DFT results

When a complex of As on the Ga site and a Be dopant on a Ga site (As_Ga–Be_Ga) in gallium arsenide (GaAs) (charge 0, spin 1/2, about Cs symmetry, nucleus: Ga with 4 As at 2.45 to 2.46 Å, 10.14 Å from the atom with the most spin) is calculated with PBEsol on HSE06 geometries, the Voronoi atomic spin population ρ is 0.011 electrons.

We ran TASK on interstitial O near the interface of amorphous HfO2 on amorphous InGaZn4O7 (2.4 Å into the amorphous HfO2 from interface 1, bonded to 3 Hf + 1 O at charge +2, bonded to 4 Hf at charge -2) (remark: one site in one model; the defect moves or rebonds away from this site; its depth differs with its charge; the same calculation in HSE06 missed its lab check) and found that its U_eff (q = +1) is -1.50 eV.

When a W interstitial defect (W_i) in boron nitride (BN) (F-43m) (uncharged) is calculated with HSE (remark: from a small supercell, whose images affect the defect strongly), the nearest-neighbor W–B distance is 1.89 Å, the bond-stretching force constant k between W and its nearest B neighbor is 30.7 eV/Å², the 2nd to 3rd shortest W–B interatomic distance is 1.93 Å, the k_stretch(W–B) for the 2nd–3rd closest B atoms to W is 24.3 eV/Å², the W–B distance (4th nearest B atom) is 1.96 Å and the spring constant along the line from tungsten to the 4th closest boron atom is 20.4 eV/Å².

We ran r2SCAN ΔSCF on HSE06 geometries on an Al atom (bonded to 3 O at 1.78 to 1.89 Å and 1 Hf at 3.10 Å; 1.4 Å from the defect's centre; at the interface) at an O vacancy (charge 0; 0.1 Å into the amorphous Al2O3 from the interface) in a stack of a-HfO2/a-Al2O3 stack (remark: atoms' shifts narrowly missed their lab check; one small model of the interface; a lower structure may be missing; the frozen core made Al's shifts 12% off in test molecules) and found that its Al 2p chemical shift from the average binding energy in the bulk-like region of the amorphous Al2O3 in the absence of the defect is -1.45 eV.

When V_Ga near the interface of SiO2 with the (1-100) face of GaN (0.6 Å deep in GaN from interface 2, site coordinated by 3 N and 1 O) is calculated with HSE (remark: one site in one model; includes a wider rearrangement of the stack; the carrier is trapped on other atoms nearby; not converged with the cell's size; this method missed its lab check), the Et − Ev (+3/+1), GaN is 0.86 eV, the (+3/+1) charge transition level below the CBM of GaN is 2.35 eV, the +3/+1 CTL referenced to the VBM of amorphous SiO2 is 2.13 eV, the conduction band minimum of amorphous SiO2 minus the (+3/+1) charge transition level is 5.34 eV, the Et − Ev (+1/0), GaN is 2.49 eV and the (+1/0) charge transition level below the CBM of GaN is 0.72 eV.

When an O atom (bonded to 1 In, 1 Ga and 1 Zn; 3.13 Å from the defect) at an O vacancy holding one H (charge -1; as H on metal; the missing O was bonded to 1 In, 1 Ga and 2 Zn; nearest metals Ga at 1.9 Å, Zn at 2.1 Å, In at 2.4 Å, Zn at 2.6 Å and In at 3.3 Å) in amorphous mixed oxide of indium, gallium and zinc in the atomic proportions 1:1:4 is calculated with LAK on r2SCAN geometries (remark: such values missed their lab check; a learned potential made the glass; it may ionize in a larger cell; metals trap two of the electrons, and in HSE06 such forms are almost never as stable as charge +1), the ¹⁷O NMR quadrupolar coupling parameter C_Q is 4.65 MHz.

We ran LDA on polar orthorhombic (Pca21) HfO2 with Lu on 6.25% of the cation sites and compensating vacancies on 1.56% of the O sites ((111) film at +2% biaxial strain, one quasi-random Hf30Lu2O63 cell, lowest unconstrained path found for polarization reversal in 32 formula units) (remark: not checked against measurements; the path passes a structure below both polar states) and found that its polarization switching barrier is 25.6 meV per formula unit.

When Fe on Si's site in Si2N2O (Cmc21) (net spin 5 μB at charge -1 and 4 μB at charge -2) is calculated with HISS (remark: this method missed its lab check), the (−/2−) thermodynamic transition level above the valence band edge is 4.93 eV and the (−/2−) thermodynamic transition level below the conduction band edge is 2.50 eV.

We ran r2SCAN on HSE06 geometries on a complex of an As dopant on a Ge site and a Si dopant on a Ge site (As_Ge–Si_Ge) in tetragonal germanium dioxide (charge 0, spin 1/2, about C2v symmetry, nucleus: As with 6 O at 1.94 to 1.95 Å, part of the defect and with the most spin) (remark: this charge is never the stable one) and found that its ⁷⁵As nuclear quadrupole coupling constant is -21.3 MHz and its Voronoi atomic spin population ρ is 0.269 electrons.

When interstitial He in Ta (P42/mnm) (another low site, He next to 4 Ta, 1.88 Å from the nearest ideal Ta site) is calculated with r2SCAN+rVV10 on rescaled r2SCAN geometries (remark: not checked against measurements), the relative energy E_rel with respect to the site most favoured by r2SCAN (He with 4 neighbouring Ta, no zero-point correction) is 0.25 eV.

We ran harmonic transition-state theory on optB88-vdW//rev-vdW-DF2 on the reaction Cu(hfac)(cod)* → Cu(cyclo[CH2CH2CHCHCH2CHCHCH])(hfac)* + H* on Al-terminated θ-CuAl2(001) precovered with 15.9 Al per nm² (1.83 nm² cell, cod: 1,5-cyclooctadiene, hfac: hexafluoroacetylacetonate) (remark: the same calculation in rev-vdW-DF2 missed its lab check on clean surfaces' barriers; may be too fast, as any rise to the separated fragments isn't counted) and found that its log10 of the reactive sticking probability at 300 °C is 0.0.

We ran optB88-vdW//rev-vdW-DF2 on Rh(CH2CHCH2)* on Al/Rh-terminated RhAl(110) precovered with 3.0 Cl*/nm² (lateral cell area: 1.01 nm²) (remark: the same calculation in rev-vdW-DF2 missed its lab check on clean surfaces; the layer rearranges into a higher form than its reference, and a lower one may exist) and found that its formation energy E_f with respect to solid rhodium and gaseous CH4 and H2 is 2.88 eV and its change in adsorption energy relative to the clean surface (positive = weaker binding) is 0.03 eV.